First-principles data

[r2SCAN+rVV10] Y₄C₅ (100) (Pbam)/Ca (110) (Fm-3m): work of separation (WoS) = 1.59 J m-2, smallest cross-interface atomic separation = 2.49 angstrom, work function of Y₄C₅ minus that of Ca = 0.537 eV
[r2SCAN+rVV10 with HSE06 band edges] LuPO₄ (100) (I4₁/amd)/CuInSe₂ (101) (I-42d) heterointerface: VBO (LuPO₄ − CuInSe₂) = -3.39 eV, CBO (LuPO₄ − CuInSe₂) = 4.16 eV
[r2SCAN with HSE06 band edges] HfN on Ga2AsP(001) (remark: this method failed a lab check: a barrier's change between two contacts on one III–V crystal; this method failed a lab check: a barrier's change between two nitrides or other such compounds on Si or Ge): n-type barrier height = 1.16 eV, p-type barrier height = 0.649 eV
[r2SCAN+rVV10] Mg (10-11) (P6₃/mmc)/Ti₅Si₄ (100) (P4₁2₁2), fit 3: work of separation (WoS) = 2.13 J m-2, smallest cross-interface atomic separation = 2.61 angstrom, work function of Mg minus that of Ti₅Si₄ = -0.0156 eV
[r2SCAN+rVV10 with HSE06 band edges] Fm-3m Al(111) on P-3m1 Ba5Nb4O15(0001) (remark: this method failed a lab check: a barrier's change between two metals on one substrate): n-type barrier height = 0.508 eV, p-type barrier height = 3.59 eV
[r2SCAN+rVV10] RuAl (110) (Pm-3m)/ScPdSb (110) (F-43m), fit 2 (remark: this method failed a lab check: work of separation): work of separation (WoS) = 2.83 J m-2
[r2SCAN+rVV10] Ge₄As₂Te₇ (0001) (R-3m)/K₃OI (100) (Pm-3m): work of separation (WoS) = 0.643 J m-2, smallest cross-interface atomic separation = 2.09 angstrom, interface dipole potential = 2.13 eV
[r2SCAN+rVV10] CaZn₂P₂ (0001) (P-3m1)/Ge (111) (Fd-3m): work of separation (WoS) = 1.36 J m-2, smallest cross-interface atomic separation = 2.48 angstrom, interface dipole potential = -0.258 eV
[r2SCAN+rVV10] ZnS (110) (F-43m)/KNdS₂ (10-14) (R-3m): work of separation (WoS) = 0.426 J m-2, smallest cross-interface atomic separation = 2.36 angstrom, interface dipole potential = 1.25 eV
[HSE06 with spin–orbit coupling] GaP₁₋ₓSbₓ (x = 0.75)/In₀.₈₇₅Al₀.₁₂₅As₀.₅P₀.₅ interface on InP(110): CBO (In₀.₈₇₅Al₀.₁₂₅As₀.₅P₀.₅ − GaP₀.₂₅Sb₀.₇₅) = -0.498 eV, VBO (GaP₀.₂₅Sb₀.₇₅ − In₀.₈₇₅Al₀.₁₂₅As₀.₅P₀.₅) = 0.754 eV, theoretical band gap of GaP₀.₂₅Sb₀.₇₅ = 0.861 eV, theoretical band gap of In₀.₈₇₅Al₀.₁₂₅As₀.₅P₀.₅ = 1.12 eV
[r2SCAN+rVV10] Hf₃Si₂ (100) (P4/mbm)/TaN (100) (Fm-3m): work of separation (WoS) = 3.04 J m-2, smallest cross-interface atomic separation = 2.13 angstrom, work function of Hf₃Si₂ minus that of TaN = 0.271 eV
[a fit to the RPA's screening (on r2SCAN's bands)] half-Heusler ScPtSb (F-43m, no. 216): screening wavenumber = 1.35 Å⁻¹
[r2SCAN+rVV10 with HSE06 band edges] Au (001)/X1 oxyorthosilicate-structured La₂SiO₅ (100) stack: n-type barrier height = 3.66 eV
[r2SCAN+rVV10 with HSE06 band edges] Al (111) (Fm-3m)/Zn₂PN₃ (100) (Cmc2₁) (remark: this method failed a lab check: a barrier's change between two metals on one substrate): n-type barrier height = 1.43 eV, p-type barrier height = 2.78 eV
[r2SCAN+rVV10] BaMoO₃ (100) (Pm-3m)/Ag (100) (Fm-3m): work of separation (WoS) = 1.42 J m-2, smallest cross-interface atomic separation = 2.42 angstrom, work function of BaMoO₃ minus that of Ag = -1.01 eV
[r2SCAN+rVV10 with HSE06 band edges] P63/mmc V2AlC(10-10) on P42/mnm MnO2(100) (remark: this method failed a lab check: a barrier's change between two metals on one substrate): n-type barrier height = 0.209 eV, p-type barrier height = 1.57 eV
[r2SCAN+rVV10] W (100) (Im-3m)/Gd₂Ti₂O₇ (100) (Fd-3m): smallest cross-interface atomic separation = 1.89 angstrom, interface dipole potential = -0.739 eV
[DFT (r2SCAN)] Sc₂MoAl₃ (R-3m, no. 166): theoretical VBM–CBM gap = 0.00 eV
[DFT (r2SCAN)] a-ZrO₂ covered by Al₃Ru (remark: a learned potential made the glass): vacuum work function of the separated metal slab = 4.06 eV, unrelaxed interfacial separation energy per unit area = 2.26 J m-2
[r2SCAN+rVV10] Pt (100) (Fm-3m)/HfB₁₂ (100) (Fm-3m), fit 3: work of separation (WoS) = 4.77 J m-2, smallest cross-interface atomic separation = 2.07 angstrom, work function of Pt minus that of HfB₁₂ = 1.77 eV
[r2SCAN+rVV10] PtTe2 on PtSeS (remark: unreliable, as it has next to no gap): binding energy between the layers = 15.3 meV/Å², interlayer distance = 3.45 angstrom, interface dipole energy = -0.319 eV
[r2SCAN+rVV10 with HSE06 band edges] PtO₂ (010) (Pnnm)/Si (110) (Fd-3m) heterointerface: VBO (PtO₂ − Si) = -0.256 eV, CBO (PtO₂ − Si) = 0.741 eV
[r2SCAN+rVV10] ZnSb (100) (Pbca)/Cu₃NbS₄ (100) (P-43m): smallest cross-interface atomic separation = 2.50 angstrom
[r2SCAN+rVV10] I41/amd Sn(100) on P63/mmc NiSb(10-11): work of separation (WoS) = 1.89 J m-2, smallest cross-interface atomic separation = 2.50 angstrom, work function of Sn minus that of NiSb = -0.492 eV
[r2SCAN+rVV10] Pm-3m ScPt3(110) on F-43m BN(110), fit 2 (remark: this method failed a lab check: work of separation): work of separation (WoS) = 1.80 J m-2
[r2SCAN+rVV10 with HSE06 band edges] Gd₂BiO₂ (101) (I4/mmm)/CaZn₂As₂ (0001) (P-3m1) (remark: this method failed a lab check: a barrier's change between two metals on one substrate; 4f levels left out): n-type barrier height = 0.811 eV, p-type barrier height = 0.402 eV
[r2SCAN+rVV10 with HSE06 band edges] Nd₂O₂Se (01-11) (P-3m1)/SnO₂ (100) (P4₂/mnm) heterointerface (remark: 4f levels left out): VBO (Nd₂O₂Se − SnO₂) = 2.86 eV, CBO (Nd₂O₂Se − SnO₂) = 2.99 eV
[r2SCAN+rVV10] In (101)/β-YF3-structured YF₃ (111) stack: interfacial distance = 2.27 angstrom
[HSE06 with spin–orbit coupling] ZnTe/Cd0.75Mg0.25S0.375Se0.625 on ZnTe(001): CBO (Cd₀.₇₅Mg₀.₂₅S₀.₃₇₅Se₀.₆₂₅ − ZnTe) = -1.11 eV, VBO (ZnTe − Cd₀.₇₅Mg₀.₂₅S₀.₃₇₅Se₀.₆₂₅) = 1.09 eV, theoretical band gap of ZnTe = 1.99 eV, theoretical band gap of Cd₀.₇₅Mg₀.₂₅S₀.₃₇₅Se₀.₆₂₅ = 1.97 eV
[HSE06 with spin–orbit coupling] InₓGa₁₋ₓAs (x = 0.3125)/GaAs₁₋ₓSbₓ (x = 0.125) interface on GaAs(001): CBO (GaAs₀.₈₇₅Sb₀.₁₂₅ − In₀.₃₁₂₅Ga₀.₆₈₇₅As) = 0.254 eV, VBO (In₀.₃₁₂₅Ga₀.₆₈₇₅As − GaAs₀.₈₇₅Sb₀.₁₂₅) = -0.0757 eV, theoretical band gap of In₀.₃₁₂₅Ga₀.₆₈₇₅As = 0.878 eV, theoretical band gap of GaAs₀.₈₇₅Sb₀.₁₂₅ = 1.06 eV
[DFT (r2SCAN)] a-SiO₂ covered by Ta₃La (remark: a learned potential made the glass): effective work function = 3.22 eV, vacuum work function of the separated metal slab = 2.56 eV, unrelaxed interfacial separation energy per unit area = 2.07 J m-2
[r2SCAN+rVV10] C2/m Al2O3(100) on Fd-3m ZnCr2O4(100): smallest cross-interface atomic separation = 1.89 angstrom, interface dipole potential = 0.520 eV